First-principles data

| formula | symmetry | system | method | remark | result | observed |
|---|---|---|---|---|---|---|
| rhombohedral In4Se3S | R3m, No. 160 | +1% axial strain in the [11-20] direction | r2SCAN+D3(BJ) | - | mean transverse strain -0.287 % | - |
| cesium silver bismuth bromide double perovskite | - | pressure: 6 GPa | DFT-r2SCAN | - | calculated band gap 1.3 eV | Cs2AgBiBr6 (double perovskite, Fm-3m) at ambient pressure: band gap = 1.9 eV |
| tetragonal AgCuAl4 | P4/mmm, No. 123 | - | DFT-HSE06 | - | formation energy -0.1 eV/atom | - |
| tetragonal In3Zn2Sn | P4/mmm, No. 123 | - | PET-MAD-S 1.6 (machine-learned potential) | - | elastic constant C11 63.26 GPa; elastic constant C12 43.92 GPa; elastic constant C13 43.71 GPa; elastic constant C33 52.08 GPa; elastic constant C44 -2.62 GPa | - |
| MoTiSiGe3 | C2 | -2.25% biaxial strain in the (010) plane | r2SCAN+SOC | - | calculated band gap 0.0 eV | - |
| rhombohedral Cs3SbF6 | R3, No. 146 | - | DD-r2SCANH | - | calculated band gap 8.2 eV | - |
| trigonal TiPd2O6 | P-31m, No. 162 | - | AK13 | doubtful | hole mass (harmonic mean over directions) 2.086 m_e | - |
| rhombohedral RbYSe2 | R-3m, No. 166 | - | DD-PBE0 | - | calculated smallest direct gap 3.881 eV | - |
| orthorhombic CrMo2Fe6Si3 | Immm, No. 71 | - | DFT-PBEsol | - | formation energy -0.3 eV/atom | - |
| cubic AlGa3N4 | Pm-3m, No. 221 | - | DFT-HSE06 | doubtful: it includes the strain energy of another functional's geometry | energy of mixing from AlN and GaN in the Fm-3m structure 26.78 meV/atom | - |
| Mg2SiGePSb3 | P1 | - | DFT-HSE06 | - | hole mass (harmonic mean over directions) 0.216 m_e; shear modulus (Hill average) 24.84 GPa; Young's modulus (Hill average) 64.34 GPa; highest zone-centre vibration of the computed cell 436.7 cm⁻¹; energy of mixing from Mg2Si2PSb3 and Mg2Ge2PSb3 in the C2 structure -0.484 meV/atom; Poisson's ratio (Hill average) 0.295 | - |
| rhombohedral Ga2GeS | R-3m, No. 166 | - | PET-OMat-S (machine-learned potential) | - | lowest optical phonon at the zone centre (negative if imaginary) 87.64 cm⁻¹ | - |
| rhombohedral Mg2SeTe | R-3m, No. 166 | - | PBEsol+D3(BJ)+SOC | doubtful: it includes the strain energy of another functional's geometry | formation energy -1.0 eV/atom | - |
| trigonal InGaSTe | P-3m1, No. 164 | (0001) in-plane biaxial strain of -1.5%, no out-of-plane cell relaxation | rVV10 | - | lowest optical phonon at the zone centre (negative if imaginary) 20.84 cm⁻¹ | - |
| tetragonal Sc2TiZnN | P4/mmm, No. 123 | - | N12 | - | formation energy -0.9 eV/atom | - |
| rhombohedral Sn2SiSe6 | R-3, No. 148 | - | rVV10 | - | formation energy -0.3 eV/atom | - |